tetragonal RbKCdO2 (I4mm) by r2SCAN → m_e* (∥ ab) 1.1 m0, electron mass parallel to the c-axis 0.46 m0
monoclinic BaCu2MnCl8 (C2/m) by r²SCAN+U+rVV10 → average partial charge on barium by Bader partitioning 1.65 e, average partial charge on copper by Bader partitioning 0.99 e, average partial charge on manganese by Bader partitioning 1.50 e, average partial charge on chlorine by Bader partitioning -0.64 e
monoclinic CsCuRhBr6 (C2) by r²SCAN+rVV10 → electron density-of-states effective mass 5.6 m0, 300 K effective density of conduction-band states N_C 3.3e+20 cm^-3, separation between the lowest conduction band and the next one of the same spin 1.25 eV, energy separation to the opposite-spin conduction band minimum 1.30 eV, effective mass of holes 14 m0, effective hole mass for density of states calculations 8.3 m0
tetragonal YTaSn (P4/nmm) by r2SCAN → resistivity–mean free path product along the worst axis 49.1 ×10⁻¹⁶ Ω m², transport spin polarization P_t 29 %
orthorhombic Y3Ni4 (Immm) by r2SCAN → resistivity–mean free path product along the worst axis 38.0 ×10⁻¹⁶ Ω m²
CoSn2 (C2/m) by r2SCAN → heat of formation 0.15 eV/atom
orthorhombic Sr3GaAlGe2 (Imm2) by r2SCAN → small-sphere absorption in water over the 400–700 nm range 12 μm²/μm³, small-sphere absorption in water over the 700–1350 nm range 3.9 μm²/μm³
hexagonal FrCoCl3 (P6_3/mmc) by r²SCAN+U+rVV10 → average partial charge on francium by Bader partitioning 0.89 e, average partial charge on cobalt by Bader partitioning 1.26 e, average partial charge on chlorine by Bader partitioning -0.72 e
trigonal LaInGe (P3m1) by r2SCAN → magnitude of the In quadrupole coupling constant 135 MHz, highest nuclear quadrupole resonance frequency of indium 22.5 MHz, V_zz(Ge) 0.99 ×10²¹ V/m², Ge-site field-gradient asymmetry parameter 0.00, magnitude of the Ge quadrupole coupling constant 4.68 MHz, highest nuclear quadrupole resonance frequency of germanium 0.781 MHz
rhombohedral Mg2CrTi3S8 (R-3m) by r2SCAN → 3d orbital population per Cr atom (occupied states) 4.6, mean energy of the filled chromium 3d states measured from the Fermi level -2.94 eV, 3d orbital population per Ti atom (occupied states) 2.6, mean energy of the filled titanium 3d states measured from the Fermi level -2.83 eV, 3p orbital population per S atom (occupied states) 4.9, mean energy of the filled sulfur 3p states measured from the Fermi level -3.85 eV
C20H28S4 (P-1) by r²SCAN+rVV10 → effective mass of holes at an angle of 15° to [110] 0.71 m0, effective mass of holes at an angle of 9° to [1−10] 3.6 m0
orthorhombic CaSF (Cmce) by r2SCAN → stiffness coefficient c44 64.0 GPa, stiffness coefficient c55 28.9 GPa, stiffness coefficient c66 27.2 GPa
hexagonal VGe2 (P6_222) by r2SCAN → average partial charge on vanadium by Bader partitioning 0.95 e, average partial charge on germanium by Bader partitioning -0.47 e
cubic LiPt7 (Fm-3m) by r2SCAN → interband imaginary permittivity ε″ at 3 eV 9.6, interband imaginary permittivity ε″ at 5 eV 4.6
monoclinic HfZr2Ni2Pd2As4 (Pm) by r2SCAN → 4d orbital population per Pd atom (occupied states) 9.2, mean energy of the filled palladium 4d states measured from the Fermi level -3.69 eV, 4s orbital population per As atom (occupied states) 1.5, mean energy of the filled arsenic 4s states measured from the Fermi level -12.21 eV, 4p orbital population per As atom (occupied states) 3.8, mean energy of the filled arsenic 4p states measured from the Fermi level -4.32 eV
K2SrCd2Se4 (C2/m) by r²SCAN+rVV10 → CBM effective mass 0.25 m0